DFT results

We ran SCAN+rVV10 on Sr2SnPbSi (space group No. 6) (-2.4% isotropic strain within the (010) plane) and found that its D(E) averaged from about 0.2 eV below to about 0.2 eV above EF is 0.322 states/eV per atom.
When Nb4MoN5 (space group No. 38) is calculated with WC, the D(E) averaged from about 0.2 eV below to about 0.2 eV above EF is 0.270 states/eV per atom.